{"compound": "fluorinated α-Al2O3(1-102) (8.2 terminal + 8.2 bridging F nm⁻²)", "system": "recoil ejection of AlF from the surface, outward-normal kick to the whole AlF group, 3 Al-O and 2 Al-F bonds to the surface, Al 1.57 Å below the highest atom, 1.22 nm² cell, 0 K", "method": "HSE06 on r2SCAN geometries", "remark": "not checked against measurements", "energy to remove a neutral AlF fragment to infinity without any relaxation [eV]": 11.24}
{"compound": "α-cristobalite SiO2(101) with 4.9 single silanols per nm², then modified (OH replaced by Cl: 1.2 per nm²)", "system": "recoil ejection of Si from the surface, kick along the outward normal to the Si atom, which has 4 Si-O bonds to the surface and lies 2.77 Å below the highest atom, 1.63 nm² cell at 0 K", "method": "HSE06 on r2SCAN geometries", "remark": "not checked against measurements", "unrelaxed removal energy of neutral Si (all atoms fixed) [eV]": 21.50}
{"compound": "initially clean Cu(111) surface with N at a coverage of 1.5 × 10¹⁴ cm⁻²", "system": "recoil ejection of N from the surface, N recoil perpendicular to and away from the surface, outermost site, 3 N–Cu surface bonds, cell area 0.66 nm², 0 K", "method": "r²SCAN", "remark": "this method missed its lab check on differences between elements' cohesive energies", "unrelaxed removal energy of neutral N (all atoms fixed) [eV]": 3.53}
{"compound": "initially bare amorphous HfO2, then modified (added HCl: 10.0 per nm²)", "system": "recoil ejection of HCl from the surface, kick along the outward normal to the group HCl as a whole, which has no covalent bonds to the surface and whose Cl lies 1.31 Å below the highest atom, 1.19 nm² cell at 0 K", "method": "RPBE on r2SCAN geometries", "remark": "not checked against measurements; a learned potential made the glass", "energy to remove a neutral HCl fragment to infinity without any relaxation [eV]": 0.10}
{"compound": "initially bare Al(111), then modified (added O: 10.9 per nm²)", "system": "recoil ejection of O from the surface, kick along the outward normal to the O atom, which has 3 O-Al bonds to the surface and lies 0.02 Å below the highest atom, 0.83 nm² cell at 0 K", "method": "r²SCAN", "remark": "this method missed its lab check on differences between elements' cohesive energies", "unrelaxed removal energy of neutral O (all atoms fixed) [eV]": 8.45}
{"compound": "bare β-Si3N4(10-10) after 2 N → 3 O substitution at 6.0 nm⁻²", "system": "recoil ejection of SiO3 from the surface, outward kick normal to the surface on all of SiO3 including shared ligands, 1 Si-O and 3 O-Si bonds to the surface, Si 2.42 Å below the highest atom, A = 1.32 nm², T = 0 K", "method": "PBEsol on r2SCAN geometries", "remark": "not checked against measurements", "energy to remove a neutral SiO3 fragment to infinity without any relaxation [eV]": 20.24}
{"compound": "Si(110) with an on-top H monolayer (one per top Si) in which F replaces H at an areal density of 9.6 nm⁻²", "system": "recoil ejection of SiF from the surface, recoil group: whole SiF, direction: outward normal, Si-Si bonds to surface: 3, depth of group's Si below highest atom: 1.34 Å, cell: 1.25 nm², temperature: 0 K", "method": "HSE06 on r2SCAN geometries", "remark": "the same calculation in r2SCAN missed its lab check on differences between elements' cohesive energies", "energy to remove a neutral SiF fragment to infinity without any relaxation [eV]": 6.35}
{"compound": "GaAs(110) slab whose top Ga atoms each carry one OH and whose top As atoms each carry one H", "system": "recoil ejection of Ga(OH) from the surface, COM kick to Ga(OH) along the outward normal, 3 Ga-As bonds to slab, group's Ga at depth 1.94 Å from topmost atom, A_cell = 1.35 nm², T = 0 K", "method": "HSE06 on r2SCAN geometries", "remark": "not checked against measurements", "energy to remove a neutral Ga(OH) fragment to infinity without any relaxation [eV]": 4.30}